DFT results

PET-OMat-S (machine-learned potential) gives a free-standing 2D crystal of VSnSSe3 in Cm, No. 8 (1 ML) (remark: doubtful: it includes the strain energy of another functional's geometry) a formation energy from the elements of -0.5 eV/atom.
r²SCAN predicts that rock-salt magnesium selenide has a formation energy from the elements of -1.5 eV/atom. In experiments on it, the formation enthalpy is -272.3 kJ/mol (rocksalt, 298 K).
PET-OMat-S (machine-learned potential) gives PdCuSi3Ge in R3m, No. 160 a formation energy from the elements of 0.0 eV/atom.
MACE-MPA-0 (machine-learned potential) gives cubic CsPbBr3 in Pm-3m a formation energy from the elements of -1.5 eV/atom.
PBEsol gives Heusler MnAu2Al a formation energy from the elements of -0.2 eV/atom.
LAK predicts that HfW3O8 in C2/m, No. 12 (remark: doubtful: it includes the strain energy of another functional's geometry) has a formation energy from the elements of -2.4 eV/atom.
LDA predicts that Co5AgPd in P2_1/m, No. 11 (remark: doubtful: it includes the strain energy of another functional's geometry) has a formation energy from the elements of 0.3 eV/atom.
optB88-vdW predicts that a free-standing 2D crystal of ZrSnTe4 in P2/m, No. 10 (1 ML) (remark: doubtful: it includes the strain energy of another functional's geometry) has a formation energy from the elements of -0.3 eV/atom.
PBE gives W3MoSe5STe2 in Pm, No. 6 (remark: doubtful: it includes the strain energy of another functional's geometry) a formation energy from the elements of -0.5 eV/atom.
r²SCAN gives 1T-NbS2 in P-3m1 (remark: doubtful: it includes the strain energy of another functional's geometry) a formation energy from the elements of -1.2 eV/atom. Measurements on NbS2 (phase not stated) find a formation enthalpy of -356 kJ/mol (298.15 K).
PBEsol gives ordered TiSi0.5Ge0.5 in C2/m, No. 12 a formation energy from the elements of -0.6 eV/atom.
PBE+D3(BJ) predicts that TiSSe in P3m1, No. 156 has a formation energy from the elements of -1.3 eV/atom.
PBEsol+D3(BJ)+SOC gives a free-standing 2D crystal of BiSbSeTe2 in R3m, No. 160 (1 ML) (remark: doubtful: it includes the strain energy of another functional's geometry) a formation energy from the elements of -0.1 eV/atom.
PET-OMAD-S (machine-learned potential) gives Ga7AsP3Sb3 in R3 a formation energy from the elements of -0.2 eV/atom.
PBEsol gives tetragonal strontium zirconate a formation energy from the elements of -3.4 eV/atom. Measurements on SrZrO3 (Pnma) find a formation enthalpy of -1767.3 kJ/mol (298 K).
PBEsol predicts that RuWO5 in Amm2, No. 38 has a formation energy from the elements of -1.6 eV/atom.
PBE+D3(BJ) predicts that a free-standing 2D crystal of BiSbTe3 in R3m, No. 160 (1 ML) has a formation energy from the elements of -0.1 eV/atom.
PET-OMat-S (machine-learned potential) gives Pt2Co2Cu11Ni in I4/mmm, No. 139 a formation energy from the elements of 0.0 eV/atom.
vdW-DF2 gives zinc germanium nitride in R3m, No. 160 (remark: doubtful: it includes the strain energy of another functional's geometry) a formation energy from the elements of -0.1 eV/atom.
PET-OMat-S (machine-learned potential) gives Ta4N4Se3S in I4mm, No. 107 a formation energy from the elements of -0.8 eV/atom.
PBEsol gives GeSiN2O in P21 a formation energy from the elements of -1.2 eV/atom.
PET-OMAD-S (machine-learned potential) predicts that Sn3GeSi2 in Imm2, No. 44 has a formation energy from the elements of 0.1 eV/atom.
PBE+D3(BJ) predicts that NbMo2ReS8 in Pm, No. 6 has a formation energy from the elements of -1.0 eV/atom.
PBE+D3(BJ) gives Ga6TeSe3S2 in Cm a formation energy from the elements of -0.6 eV/atom.
PBE gives Al6Ga2P7N in Cm a formation energy from the elements of -0.6 eV/atom.
PBEsol gives Mg2SnZrO6 in I4/m a formation energy from the elements of -2.4 eV/atom.
AM05 predicts that Zr2SnGeSi2N8 in Pm (remark: doubtful: it includes the strain energy of another functional's geometry) has a formation energy from the elements of -0.7 eV/atom.
PBE+rVV10L predicts that a free-standing 2D crystal of 1T-tin diselenide (1 ML) (remark: doubtful: it includes the strain energy of another functional's geometry) has a formation energy from the elements of -0.3 eV/atom.
PET-OMat-S (machine-learned potential) gives wurtzite GaP in P63mc a formation energy from the elements of -0.4 eV/atom. Experimentally, GaP (sphalerite, F-43m) has a formation enthalpy of -24.4 kcal/mol (298 K, dissociation pressure).
PBEsol predicts that InBP2 in R3m, No. 160 (remark: doubtful: it includes the strain energy of another functional's geometry) has a formation energy from the elements of 0.1 eV/atom.
PBEsol gives MgMnMo2N4 in P-3m1 a formation energy from the elements of -0.7 eV/atom.
PBEsol gives Cu4InGa3O8 in P-3m1 a formation energy from the elements of -1.3 eV/atom.